Relaxed structures from a DFT study of the reaction SiH3(NiPr2) → SiH3* + NiPr2* (dissociative adsorption) on bare wurtzite ZnO(10-10)

They can include metastable forms and reference structures, such as a clean host or a free molecule. Learned potentials proposed many of the starting structures, and made any amorphous part.

A slab (C6H17NO64SiZn64), relaxed in r2SCAN+rVV10 with the first 64 atoms held:
153
Lattice="12.9027 0 0 0 10.3924 0 0 0 27.5" pbc="T T F"
O 1.611 1.972 6
O 4.837 1.972 6
O 8.062 1.972 6
O 11.288 1.972 6
O 1.611 7.168 6
O 4.837 7.168 6
O 8.062 7.168 6
O 11.288 7.168 6
Zn 1.607 0.163 6.344
Zn 4.833 0.163 6.344
Zn 8.059 0.163 6.344
Zn 11.284 0.163 6.344
Zn 1.607 5.359 6.344
Zn 4.833 5.359 6.344
Zn 8.059 5.359 6.344
Zn 11.284 5.359 6.344
Zn 3.224 2.578 6.815
Zn 6.45 2.578 6.815
Zn 9.675 2.578 6.815
Zn 12.901 2.578 6.815
Zn 3.224 7.774 6.815
Zn 6.45 7.774 6.815
Zn 9.675 7.774 6.815
Zn 12.901 7.774 6.815
O 3.22 4.541 6.964
O 6.446 4.541 6.964
O 9.671 4.541 6.964
O 12.897 4.541 6.964
O 3.22 9.737 6.964
O 6.446 9.737 6.964
O 9.671 9.737 6.964
O 12.897 9.737 6.964
O 0.003 1.941 8.765
O 3.228 1.941 8.765
O 6.454 1.941 8.765
O 9.68 1.941 8.765
O 0.003 7.137 8.765
O 3.228 7.137 8.765
O 6.454 7.137 8.765
O 9.68 7.137 8.765
Zn -0.001 5.179 8.878
Zn 3.225 5.179 8.878
Zn 6.45 5.179 8.878
Zn 9.676 5.179 8.878
Zn -0.001 10.376 8.878
Zn 3.225 10.376 8.878
Zn 6.45 10.376 8.878
Zn 9.676 10.376 8.878
Zn 1.616 2.556 9.675
Zn 4.841 2.556 9.675
Zn 8.067 2.556 9.675
Zn 11.293 2.556 9.675
Zn 1.616 7.752 9.675
Zn 4.841 7.752 9.675
Zn 8.067 7.752 9.675
Zn 11.293 7.752 9.675
O 1.612 4.53 9.758
O 4.838 4.53 9.758
O 8.064 4.53 9.758
O 11.289 4.53 9.758
O 1.612 9.726 9.758
O 4.838 9.726 9.758
O 8.064 9.726 9.758
O 11.289 9.726 9.758
O 1.611 1.934 11.569
O 4.849 1.923 11.559
O 8.07 1.941 11.574
O 11.284 1.949 11.567
Zn 1.635 5.157 11.631
Zn 4.833 5.171 11.637
Zn 8.042 5.168 11.629
Zn 11.292 5.183 11.623
O 1.616 7.126 11.556
O 4.812 7.143 11.575
O 8.055 7.145 11.57
O 11.318 7.159 11.596
Zn 4.843 10.336 11.645
Zn 1.633 10.351 11.622
Zn 8.048 10.36 11.622
Zn 11.293 10.373 11.605
Zn 0.003 2.595 12.43
Zn 3.239 2.575 12.439
Zn 6.445 2.592 12.443
Zn 9.676 2.616 12.431
Zn 9.677 7.788 12.418
O 9.672 4.57 12.545
O 12.901 4.55 12.533
Zn 0.059 7.777 12.503
Zn 3.189 7.768 12.523
Zn 6.423 7.775 12.451
O 3.225 9.734 12.547
O 12.887 9.744 12.527
O 9.69 9.753 12.547
O 3.235 4.532 12.56
O 6.446 4.55 12.569
O 6.468 9.738 12.574
O 3.24 1.888 14.341
Zn 9.605 0.045 14.376
O 12.851 1.918 14.361
O 6.457 1.955 14.365
O 9.719 1.99 14.382
Zn 0.073 5.235 14.43
O 6.436 7.142 14.374
O 0.111 7.218 14.429
O 3.162 7.17 14.406
O 9.62 7.197 14.362
Zn 0.126 10.348 14.377
Zn 3.222 5.218 14.496
Zn 6.426 5.175 14.517
Zn 9.617 5.203 14.462
Zn 3.217 10.297 14.497
Zn 6.446 10.385 14.51
Zn 1.62 2.687 14.927
Zn 11.321 2.908 14.93
Zn 4.817 2.756 14.971
Zn 8.062 2.774 14.978
Zn 11.309 7.635 14.997
Zn 4.795 7.915 15.024
Zn 7.997 8.01 14.989
O 1.614 4.495 15.242
O 4.817 4.562 15.348
O 8.054 4.582 15.342
O 11.302 4.725 15.266
O 1.602 9.743 15.337
O 11.284 9.742 15.334
O 4.855 9.755 15.321
O 8.104 9.818 15.357
Zn 1.664 7.841 15.614
Si 11.294 9.508 16.969
H 0.354 5.689 17.108
H 11.245 7.988 17.084
H 4.469 8.184 17.126
H 2.565 4.574 17.444
H 4.283 6.404 17.399
N 1.748 7.17 17.433
H 2.568 9.71 17.625
H 10.087 10.046 17.633
H 12.541 9.986 17.599
C 4.193 7.397 17.844
C 1.013 6.012 17.919
C 1.909 4.817 18.278
C 2.76 7.678 18.342
H 1.282 3.947 18.493
C 2.577 9.176 18.579
H 4.913 7.481 18.663
H 12.382 7.215 18.896
C 0.13 6.371 19.126
H 1.629 9.369 19.084
H 2.511 5.017 19.168
H 3.389 9.572 19.194
H 2.66 7.163 19.304
H 12.408 5.517 19.395
H 0.73 6.633 20

A slab (C6H17NO64SiZn64), relaxed in r2SCAN+rVV10 with the first 64 atoms held:
153
Lattice="12.9027 0 0 0 10.3924 0 0 0 27.5" pbc="T T F"
O 1.611 1.972 6
O 4.837 1.972 6
O 8.062 1.972 6
O 11.288 1.972 6
O 1.611 7.168 6
O 4.837 7.168 6
O 8.062 7.168 6
O 11.288 7.168 6
Zn 1.607 0.163 6.344
Zn 4.833 0.163 6.344
Zn 8.059 0.163 6.344
Zn 11.284 0.163 6.344
Zn 1.607 5.359 6.344
Zn 4.833 5.359 6.344
Zn 8.059 5.359 6.344
Zn 11.284 5.359 6.344
Zn 3.224 2.578 6.815
Zn 6.45 2.578 6.815
Zn 9.675 2.578 6.815
Zn 12.901 2.578 6.815
Zn 3.224 7.774 6.815
Zn 6.45 7.774 6.815
Zn 9.675 7.774 6.815
Zn 12.901 7.774 6.815
O 3.22 4.541 6.964
O 6.446 4.541 6.964
O 9.671 4.541 6.964
O 12.897 4.541 6.964
O 3.22 9.737 6.964
O 6.446 9.737 6.964
O 9.671 9.737 6.964
O 12.897 9.737 6.964
O 0.003 1.941 8.765
O 3.228 1.941 8.765
O 6.454 1.941 8.765
O 9.68 1.941 8.765
O 0.003 7.137 8.765
O 3.228 7.137 8.765
O 6.454 7.137 8.765
O 9.68 7.137 8.765
Zn -0.001 5.179 8.878
Zn 3.225 5.179 8.878
Zn 6.45 5.179 8.878
Zn 9.676 5.179 8.878
Zn -0.001 10.376 8.878
Zn 3.225 10.376 8.878
Zn 6.45 10.376 8.878
Zn 9.676 10.376 8.878
Zn 1.616 2.556 9.675
Zn 4.841 2.556 9.675
Zn 8.067 2.556 9.675
Zn 11.293 2.556 9.675
Zn 1.616 7.752 9.675
Zn 4.841 7.752 9.675
Zn 8.067 7.752 9.675
Zn 11.293 7.752 9.675
O 1.612 4.53 9.758
O 4.838 4.53 9.758
O 8.064 4.53 9.758
O 11.289 4.53 9.758
O 1.612 9.726 9.758
O 4.838 9.726 9.758
O 8.064 9.726 9.758
O 11.289 9.726 9.758
O 1.611 1.928 11.541
O 1.619 7.134 11.549
O 4.813 1.932 11.57
O 8.066 1.935 11.568
O 11.31 1.935 11.565
Zn 1.611 5.162 11.624
Zn 4.854 5.165 11.627
Zn 8.073 5.152 11.64
Zn 11.28 5.17 11.629
O 4.824 7.144 11.572
O 8.071 7.131 11.563
O 11.314 7.148 11.571
Zn 1.612 10.363 11.62
Zn 4.827 10.354 11.639
Zn 8.06 10.353 11.647
Zn 11.295 10.357 11.638
Zn 6.435 2.571 12.438
Zn 9.694 2.575 12.443
Zn 6.451 7.778 12.43
Zn 9.691 7.784 12.435
Zn 0.036 2.589 12.48
Zn 3.181 2.572 12.495
O 3.233 4.533 12.492
O 6.459 4.533 12.541
O 12.896 4.55 12.51
Zn 0.039 7.769 12.482
Zn 3.197 7.768 12.482
O 9.682 4.538 12.555
O 0.017 9.737 12.563
O 3.205 9.735 12.573
O 6.44 9.736 12.564
O 9.681 9.743 12.559
O 6.461 7.134 14.35
Zn 3.242 0.03 14.437
Zn 12.862 0.06 14.413
O 6.44 1.927 14.36
O 9.691 1.949 14.368
O 0.052 1.99 14.357
O 3.145 1.964 14.381
Zn 0.004 5.114 14.433
Zn 3.239 5.1 14.401
O 0.048 7.126 14.363
O 3.207 7.116 14.364
O 9.695 7.141 14.352
Zn 6.462 5.159 14.483
Zn 9.687 5.169 14.501
Zn 6.429 10.357 14.518
Zn 9.683 10.376 14.509
Zn 4.829 7.92 14.941
Zn 8.078 7.957 14.949
Zn 4.79 2.718 14.952
Zn 8.058 2.756 14.954
Zn 11.33 2.758 14.973
Zn 11.326 7.939 14.953
O 4.847 4.537 15.27
O 1.627 4.607 15.271
O 8.071 4.566 15.319
O 11.301 4.577 15.327
O 4.79 9.734 15.327
O 8.06 9.764 15.323
O 11.322 9.763 15.3
Zn 1.625 7.463 15.401
O 1.586 9.716 15.409
Zn 1.592 2.709 15.577
H 3.307 5.835 16.813
H 12.117 6.696 16.849
H 1.5 1.897 16.905
Si 1.583 9.745 17.055
H 3.768 8.468 17.303
H 12.011 8.454 17.27
H 4.855 6.463 17.361
N 1.769 7.94 17.4
H 1.102 5.292 17.626
C 3.799 6.365 17.627
C 12.227 7.449 17.643
H 2.78 10.374 17.63
H 0.319 10.175 17.675
C 3.194 7.744 17.897
C 0.708 7.321 18.275
H 11.468 7.212 18.39
H 3.758 5.711 18.498
C 0.953 5.845 18.559
H 0.07 5.434 19.052
H 1.805 5.668 19.211
H 0.699 7.879 19.221
C 3.364 8.143 19.358
H 4.428 8.132 19.604
H 2.986 9.146 19.561
H 2.866 7.44 20.027

A slab (C6H17NO64SiZn64), relaxed in r2SCAN+rVV10 with the first 64 atoms held:
153
Lattice="12.9027 0 0 0 10.3924 0 0 0 27.5" pbc="T T F"
O 1.611 1.972 6
O 4.837 1.972 6
O 8.062 1.972 6
O 11.288 1.972 6
O 1.611 7.168 6
O 4.837 7.168 6
O 8.062 7.168 6
O 11.288 7.168 6
Zn 1.607 0.163 6.344
Zn 4.833 0.163 6.344
Zn 8.059 0.163 6.344
Zn 11.284 0.163 6.344
Zn 1.607 5.359 6.344
Zn 4.833 5.359 6.344
Zn 8.059 5.359 6.344
Zn 11.284 5.359 6.344
Zn 3.224 2.578 6.815
Zn 6.45 2.578 6.815
Zn 9.675 2.578 6.815
Zn 12.901 2.578 6.815
Zn 3.224 7.774 6.815
Zn 6.45 7.774 6.815
Zn 9.675 7.774 6.815
Zn 12.901 7.774 6.815
O 3.22 4.541 6.964
O 6.446 4.541 6.964
O 9.671 4.541 6.964
O 12.897 4.541 6.964
O 3.22 9.737 6.964
O 6.446 9.737 6.964
O 9.671 9.737 6.964
O 12.897 9.737 6.964
O 0.003 1.941 8.765
O 3.228 1.941 8.765
O 6.454 1.941 8.765
O 9.68 1.941 8.765
O 0.003 7.137 8.765
O 3.228 7.137 8.765
O 6.454 7.137 8.765
O 9.68 7.137 8.765
Zn -0.001 5.179 8.878
Zn 3.225 5.179 8.878
Zn 6.45 5.179 8.878
Zn 9.676 5.179 8.878
Zn -0.001 10.376 8.878
Zn 3.225 10.376 8.878
Zn 6.45 10.376 8.878
Zn 9.676 10.376 8.878
Zn 1.616 2.556 9.675
Zn 4.841 2.556 9.675
Zn 8.067 2.556 9.675
Zn 11.293 2.556 9.675
Zn 1.616 7.752 9.675
Zn 4.841 7.752 9.675
Zn 8.067 7.752 9.675
Zn 11.293 7.752 9.675
O 1.612 4.53 9.758
O 4.838 4.53 9.758
O 8.064 4.53 9.758
O 11.289 4.53 9.758
O 1.612 9.726 9.758
O 4.838 9.726 9.758
O 8.064 9.726 9.758
O 11.289 9.726 9.758
O 11.292 1.929 11.542
O 1.594 1.933 11.565
O 4.841 1.935 11.568
O 8.089 1.935 11.567
Zn 1.633 5.171 11.625
Zn 4.839 5.151 11.64
Zn 8.048 5.168 11.627
Zn 11.29 5.161 11.624
O 1.593 7.15 11.577
O 4.838 7.132 11.563
O 8.08 7.147 11.571
O 11.293 7.134 11.552
Zn 1.606 10.356 11.638
Zn 4.841 10.353 11.649
Zn 8.071 10.359 11.636
Zn 11.292 10.364 11.621
Zn 3.21 2.57 12.443
Zn 6.47 2.572 12.443
Zn 3.221 7.785 12.432
Zn 6.457 7.783 12.433
Zn 9.719 2.586 12.486
Zn 12.867 2.587 12.483
O 0.014 4.549 12.492
O 3.23 4.534 12.548
O 6.449 4.534 12.548
O 9.666 4.546 12.495
Zn 9.709 7.767 12.476
Zn 12.868 7.764 12.495
O 3.219 9.743 12.566
O 6.462 9.742 12.568
O 9.694 9.734 12.562
O 12.886 9.731 12.566
O 3.225 7.137 14.349
Zn 0.048 0.043 14.421
Zn 9.635 0.041 14.416
O 3.211 1.941 14.368
O 6.471 1.937 14.367
O 9.737 1.968 14.362
O 12.856 1.969 14.356
Zn 0.009 5.124 14.407
Zn 9.674 5.119 14.414
O 6.45 7.138 14.351
O 9.705 7.132 14.364
O 12.852 7.136 14.398
Zn 3.234 5.164 14.49
Zn 6.449 5.163 14.491
Zn 3.211 10.369 14.52
Zn 6.473 10.367 14.523
Zn 1.593 7.921 14.945
Zn 4.842 2.749 14.956
Zn 8.114 2.748 14.961
Zn 1.569 2.758 14.964
Zn 8.076 7.929 14.952
Zn 4.836 7.963 14.953
O 11.296 4.568 15.209
O 1.613 4.577 15.298
O 4.841 4.559 15.32
O 8.067 4.566 15.294
O 1.578 9.735 15.324
O 8.108 9.741 15.336
O 4.841 9.769 15.326
Zn 11.261 7.558 15.403
O 11.292 9.728 15.388
Zn 11.3 2.694 15.553
H 8.913 6.49 16.825
H 11.321 1.919 16.896
H 12.686 5.718 16.9
Si 11.283 9.814 17.04
H 10.349 5.516 17.147
H 0.482 8.152 17.257
N 11.31 8.03 17.456
H 10.06 0.018 17.575
C 9.613 6.177 17.609
H 12.546 10.347 17.569
C 0.043 6.144 17.87
C 12.695 7.642 17.946
H 8.584 8.753 17.933
H 1.1 5.939 18.044
H 9.024 5.589 18.316
C 10.233 7.376 18.304
H 12.374 5.605 18.628
C 9.134 8.319 18.773
H 10.745 7.011 19.197
C 0.098 8.165 19.348
H 8.428 7.741 19.372
H 9.513 9.135 19.389
H 12.806 9.233 19.444
H 1.155 7.999 19.564
H 12.43 7.635 20.112

A slab (C6H17NO64SiZn64), relaxed in r2SCAN+rVV10 with the first 64 atoms held:
153
Lattice="12.9027 0 0 0 10.3924 0 0 0 27.5" pbc="T T F"
O 1.611 1.972 6
O 4.837 1.972 6
O 8.062 1.972 6
O 11.288 1.972 6
O 1.611 7.168 6
O 4.837 7.168 6
O 8.062 7.168 6
O 11.288 7.168 6
Zn 1.607 0.163 6.344
Zn 4.833 0.163 6.344
Zn 8.059 0.163 6.344
Zn 11.284 0.163 6.344
Zn 1.607 5.359 6.344
Zn 4.833 5.359 6.344
Zn 8.059 5.359 6.344
Zn 11.284 5.359 6.344
Zn 3.224 2.578 6.815
Zn 6.45 2.578 6.815
Zn 9.675 2.578 6.815
Zn 12.901 2.578 6.815
Zn 3.224 7.774 6.815
Zn 6.45 7.774 6.815
Zn 9.675 7.774 6.815
Zn 12.901 7.774 6.815
O 3.22 4.541 6.964
O 6.446 4.541 6.964
O 9.671 4.541 6.964
O 12.897 4.541 6.964
O 3.22 9.737 6.964
O 6.446 9.737 6.964
O 9.671 9.737 6.964
O 12.897 9.737 6.964
O 0.003 1.941 8.765
O 3.228 1.941 8.765
O 6.454 1.941 8.765
O 9.68 1.941 8.765
O 0.003 7.137 8.765
O 3.228 7.137 8.765
O 6.454 7.137 8.765
O 9.68 7.137 8.765
Zn -0.001 5.179 8.878
Zn 3.225 5.179 8.878
Zn 6.45 5.179 8.878
Zn 9.676 5.179 8.878
Zn -0.001 10.376 8.878
Zn 3.225 10.376 8.878
Zn 6.45 10.376 8.878
Zn 9.676 10.376 8.878
Zn 1.616 2.556 9.675
Zn 4.841 2.556 9.675
Zn 8.067 2.556 9.675
Zn 11.293 2.556 9.675
Zn 1.616 7.752 9.675
Zn 4.841 7.752 9.675
Zn 8.067 7.752 9.675
Zn 11.293 7.752 9.675
O 1.612 4.53 9.758
O 4.838 4.53 9.758
O 8.064 4.53 9.758
O 11.289 4.53 9.758
O 1.612 9.726 9.758
O 4.838 9.726 9.758
O 8.064 9.726 9.758
O 11.289 9.726 9.758
O 11.287 1.93 11.544
O 11.292 7.13 11.548
O 1.586 1.933 11.569
O 4.84 1.937 11.568
O 8.092 1.935 11.568
Zn 4.845 5.148 11.64
Zn 1.625 5.164 11.628
Zn 8.058 5.167 11.631
Zn 11.284 5.156 11.628
O 1.597 7.144 11.569
O 4.839 7.127 11.556
O 8.089 7.147 11.572
Zn 1.599 10.356 11.639
Zn 4.836 10.356 11.644
Zn 8.08 10.357 11.642
Zn 11.287 10.365 11.62
Zn 3.208 2.572 12.437
Zn 6.472 2.574 12.44
Zn 3.223 7.781 12.423
Zn 6.457 7.785 12.417
Zn 9.717 2.587 12.496
Zn 12.858 2.576 12.495
O 0.007 4.537 12.497
O 3.231 4.534 12.541
O 9.668 4.548 12.521
Zn 9.716 7.768 12.482
Zn 12.873 7.766 12.474
O 6.455 4.536 12.551
O 3.216 9.739 12.557
O 6.457 9.742 12.552
O 9.701 9.736 12.577
O 12.878 9.734 12.573
O 3.233 7.133 14.34
O 6.443 7.131 14.33
Zn 0.019 0.037 14.434
Zn 9.651 0.049 14.441
O 3.212 1.937 14.36
O 6.467 1.952 14.365
O 9.736 1.978 14.374
O 12.828 1.966 14.378
Zn 0.008 5.104 14.412
O 9.718 7.127 14.371
O 12.884 7.115 14.358
Zn 9.675 5.117 14.453
Zn 3.234 5.161 14.482
Zn 6.454 5.161 14.496
Zn 3.207 10.368 14.508
Zn 6.458 10.381 14.501
Zn 1.606 7.928 14.923
Zn 8.068 7.931 14.901
Zn 4.842 7.966 14.941
Zn 1.564 2.731 14.958
Zn 4.835 2.756 14.955
Zn 8.11 2.755 14.976
O 1.621 4.551 15.28
O 4.84 4.565 15.323
O 8.064 4.573 15.329
O 11.3 4.59 15.263
O 1.571 9.742 15.307
O 8.091 9.749 15.283
O 4.836 9.771 15.316
Zn 11.305 7.518 15.371
O 11.28 9.691 15.447
Zn 11.279 2.701 15.594
H 9.067 8.042 16.76
H 11.247 1.9 16.927
H 12.592 5.502 16.957
H 0.643 7.914 16.983
Si 11.38 9.696 17.1
N 11.529 7.91 17.442
H 12.634 10.308 17.556
H 1.259 5.722 17.716
C 0.203 5.978 17.794
H 8.363 6.786 17.8
C 0.037 7.49 17.8
C 9.061 7.624 17.769
H 10.164 10.17 17.777
H 10.568 6.114 17.884
C 10.454 7.16 18.186
H 8.684 8.423 18.408
H 12.721 5.536 18.715
H 1.708 7.994 19.034
C 0.622 8.092 19.082
H 0.396 9.151 19.191
C 10.55 7.241 19.706
H 0.288 7.569 19.974
H 10.61 8.282 20.036
H 11.398 6.695 20.11
H 9.645 6.806 20.135

A slab (C6H17NO64SiZn64), relaxed in r2SCAN+rVV10 with the first 64 atoms held:
153
Lattice="12.9027 0 0 0 10.3924 0 0 0 27.5" pbc="T T F"
O 1.611 1.972 6
O 4.837 1.972 6
O 8.062 1.972 6
O 11.288 1.972 6
O 1.611 7.168 6
O 4.837 7.168 6
O 8.062 7.168 6
O 11.288 7.168 6
Zn 1.607 0.163 6.344
Zn 4.833 0.163 6.344
Zn 8.059 0.163 6.344
Zn 11.284 0.163 6.344
Zn 1.607 5.359 6.344
Zn 4.833 5.359 6.344
Zn 8.059 5.359 6.344
Zn 11.284 5.359 6.344
Zn 3.224 2.578 6.815
Zn 6.45 2.578 6.815
Zn 9.676 2.578 6.815
Zn 12.901 2.578 6.815
Zn 3.224 7.774 6.815
Zn 6.45 7.774 6.815
Zn 9.676 7.774 6.815
Zn 12.901 7.774 6.815
O 3.22 4.541 6.964
O 6.446 4.541 6.964
O 9.672 4.541 6.964
O 12.897 4.541 6.964
O 3.22 9.737 6.964
O 6.446 9.737 6.964
O 9.672 9.737 6.964
O 12.897 9.737 6.964
O 0.003 1.941 8.765
O 3.228 1.941 8.765
O 6.454 1.941 8.765
O 9.68 1.941 8.765
O 0.003 7.137 8.765
O 3.228 7.137 8.765
O 6.454 7.137 8.765
O 9.68 7.137 8.765
Zn -0.001 5.179 8.878
Zn 3.225 5.179 8.878
Zn 6.45 5.179 8.878
Zn 9.676 5.179 8.878
Zn -0.001 10.376 8.878
Zn 3.225 10.376 8.878
Zn 6.45 10.376 8.878
Zn 9.676 10.376 8.878
Zn 1.616 2.556 9.675
Zn 4.841 2.556 9.675
Zn 8.067 2.556 9.675
Zn 11.293 2.556 9.675
Zn 1.616 7.752 9.675
Zn 4.841 7.752 9.675
Zn 8.067 7.752 9.675
Zn 11.293 7.752 9.675
O 1.612 4.53 9.758
O 4.838 4.53 9.758
O 8.064 4.53 9.758
O 11.289 4.53 9.758
O 1.612 9.726 9.758
O 4.838 9.726 9.758
O 8.064 9.726 9.758
O 11.289 9.726 9.758
O 1.61 1.931 11.555
O 4.813 1.949 11.577
O 8.071 1.939 11.566
O 11.312 1.942 11.572
Zn 4.845 5.148 11.639
Zn 11.286 5.147 11.638
Zn 1.617 5.151 11.635
Zn 8.066 5.154 11.641
O 1.617 7.128 11.556
O 4.847 7.126 11.554
O 8.064 7.131 11.559
O 11.285 7.125 11.555
Zn 1.612 10.359 11.632
Zn 4.841 10.37 11.633
Zn 8.063 10.357 11.641
Zn 11.288 10.365 11.636
Zn 6.444 2.585 12.431
Zn 3.234 7.773 12.426
Zn 6.452 7.782 12.436
Zn 9.678 7.78 12.434
Zn 12.901 7.771 12.423
Zn 0.028 2.575 12.504
Zn 3.183 2.58 12.503
Zn 9.697 2.58 12.452
O 0 4.537 12.525
O 3.231 4.541 12.534
O -0.001 9.73 12.539
O 3.23 9.734 12.539
O 6.457 4.542 12.556
O 9.675 4.539 12.553
O 6.448 9.742 12.557
O 9.677 9.74 12.554
O 6.451 1.948 14.35
O 3.246 7.129 14.334
O 9.678 7.139 14.349
O 12.895 7.118 14.33
Zn 3.219 0.008 14.45
O 0.044 1.959 14.395
O 3.157 1.97 14.407
O 9.687 1.953 14.37
O 6.448 7.154 14.355
Zn 0.017 5.135 14.451
Zn 3.225 5.146 14.47
Zn 6.449 5.184 14.5
Zn 9.691 5.167 14.495
Zn 0.01 10.388 14.456
Zn 6.448 10.378 14.501
Zn 9.675 10.381 14.497
Zn 1.615 7.919 14.92
Zn 11.299 7.961 14.937
Zn 4.819 2.744 14.954
Zn 8.064 2.779 14.95
Zn 4.833 7.985 14.952
Zn 8.07 7.964 14.957
Zn 11.312 2.715 15.07
O 1.622 4.585 15.299
O 4.841 4.566 15.312
O 8.068 4.585 15.322
O 11.304 4.56 15.303
O 1.618 9.729 15.281
O 4.82 9.792 15.334
O 8.062 9.772 15.328
O 11.3 9.769 15.303
Zn 1.588 2.697 15.397
H 2.55 0.584 16.837
H 11.746 2.061 16.962
H 3.922 2.894 16.996
H 12.808 4.374 17.096
H 4.715 1.291 17.168
H 0.082 10.377 17.23
N 1.459 2.2 17.536
C 3.983 1.982 17.6
C 2.643 1.257 17.694
Si 12.814 1.349 17.743
H 2.334 4.093 17.764
C 0.253 4.305 18.126
C 1.551 3.522 18.27
H 0.421 5.322 18.482
H 4.363 2.297 18.573
H 12.358 3.88 18.744
H 3.45 10.047 18.847
C 2.612 0.351 18.925
H 1.703 10.14 18.965
H 12.35 1.35 19.153
C 1.896 3.396 19.751
H 2.711 0.895 19.863
H 2.892 2.997 19.926
H 1.86 4.392 20.196
H 1.172 2.772 20.278

A slab (C6H17NO64SiZn64), relaxed in r2SCAN+rVV10 with the first 64 atoms held:
153
Lattice="12.9027 0 0 0 10.3924 0 0 0 27.5" pbc="T T F"
O 1.611 1.972 6
O 4.837 1.972 6
O 8.062 1.972 6
O 11.288 1.972 6
O 1.611 7.168 6
O 4.837 7.168 6
O 8.062 7.168 6
O 11.288 7.168 6
Zn 1.607 0.163 6.344
Zn 4.833 0.163 6.344
Zn 8.059 0.163 6.344
Zn 11.284 0.163 6.344
Zn 1.607 5.359 6.344
Zn 4.833 5.359 6.344
Zn 8.059 5.359 6.344
Zn 11.284 5.359 6.344
Zn 3.224 2.578 6.815
Zn 6.45 2.578 6.815
Zn 9.675 2.578 6.815
Zn 12.901 2.578 6.815
Zn 3.224 7.774 6.815
Zn 6.45 7.774 6.815
Zn 9.675 7.774 6.815
Zn 12.901 7.774 6.815
O 3.22 4.541 6.964
O 6.446 4.541 6.964
O 9.671 4.541 6.964
O 12.897 4.541 6.964
O 3.22 9.737 6.964
O 6.446 9.737 6.964
O 9.671 9.737 6.964
O 12.897 9.737 6.964
O 0.003 1.941 8.765
O 3.228 1.941 8.765
O 6.454 1.941 8.765
O 9.68 1.941 8.765
O 0.003 7.137 8.765
O 3.228 7.137 8.765
O 6.454 7.137 8.765
O 9.68 7.137 8.765
Zn -0.001 5.179 8.878
Zn 3.225 5.179 8.878
Zn 6.45 5.179 8.878
Zn 9.676 5.179 8.878
Zn -0.001 10.376 8.878
Zn 3.225 10.376 8.878
Zn 6.45 10.376 8.878
Zn 9.676 10.376 8.878
Zn 1.616 2.556 9.675
Zn 4.841 2.556 9.675
Zn 8.067 2.556 9.675
Zn 11.293 2.556 9.675
Zn 1.616 7.752 9.675
Zn 4.841 7.752 9.675
Zn 8.067 7.752 9.675
Zn 11.293 7.752 9.675
O 1.612 4.53 9.758
O 4.838 4.53 9.758
O 8.064 4.53 9.758
O 11.289 4.53 9.758
O 1.612 9.726 9.758
O 4.838 9.726 9.758
O 8.064 9.726 9.758
O 11.289 9.726 9.758
O 1.626 7.121 11.549
O 1.601 1.936 11.57
O 4.848 1.923 11.558
O 8.079 1.94 11.573
O 11.283 1.951 11.565
Zn 1.637 5.152 11.639
Zn 4.829 5.169 11.641
Zn 8.042 5.167 11.634
Zn 11.295 5.178 11.625
O 4.816 7.142 11.573
O 8.049 7.145 11.574
O 11.31 7.153 11.583
Zn 4.847 10.337 11.646
Zn 1.636 10.353 11.619
Zn 8.051 10.36 11.622
Zn 11.287 10.379 11.6
Zn 3.235 2.575 12.437
Zn 6.449 2.584 12.441
Zn 9.685 2.633 12.439
Zn 12.894 2.614 12.441
Zn 9.674 7.762 12.425
O -0.001 4.564 12.543
Zn 0.059 7.747 12.485
Zn 3.194 7.766 12.526
Zn 6.418 7.779 12.462
O 3.228 9.734 12.54
O 9.696 9.733 12.547
O 12.88 9.721 12.502
O 3.235 4.529 12.566
O 6.446 4.543 12.562
O 9.673 4.585 12.551
O 6.472 9.742 12.579
O 3.241 1.883 14.336
O 12.861 1.905 14.342
Zn 0.173 10.356 14.317
Zn 9.561 0.043 14.354
O 6.462 1.946 14.364
O 9.695 1.974 14.359
O 6.432 7.147 14.381
O 0.063 7.208 14.406
O 3.16 7.172 14.401
O 9.664 7.205 14.388
Zn 0.032 5.221 14.47
Zn 3.209 5.224 14.519
Zn 6.427 5.179 14.509
Zn 9.675 5.202 14.488
Zn 3.238 10.292 14.495
Zn 6.446 10.373 14.526
Zn 1.621 2.692 14.918
Zn 11.323 7.855 14.947
Zn 4.818 2.753 14.959
Zn 8.059 2.798 14.961
Zn 8.012 7.976 15.001
Zn 11.31 2.781 15.083
Zn 4.785 7.902 15.061
O 1.604 4.494 15.249
O 4.821 4.557 15.33
O 8.068 4.604 15.319
O 11.303 4.617 15.293
O 1.611 9.738 15.302
O 4.86 9.743 15.34
O 8.103 9.79 15.362
O 11.287 9.783 15.42
Zn 1.627 7.84 15.596
H 11.202 1.577 16.751
Si 11.371 0.08 16.924
H 12.889 5.896 16.929
H 4.35 7.805 17.14
N 1.572 7.135 17.364
H 4.015 6.077 17.494
H 12.693 10.245 17.54
H 1.866 4.448 17.64
H 2.679 9.568 17.658
C 0.581 6.171 17.807
H 10.256 10.009 17.779
C 3.996 7.088 17.902
C 2.579 7.514 18.332
C 1.159 4.862 18.358
H 12.045 7.691 18.412
H 0.352 4.14 18.512
C 2.557 9.021 18.598
H 4.708 7.163 18.728
C 12.518 6.796 18.827
H 1.603 9.317 19.037
H 11.735 6.087 19.108
H 1.657 5.004 19.32
H 2.376 6.997 19.279
H 3.364 9.316 19.275
H 0.143 7.096 19.736
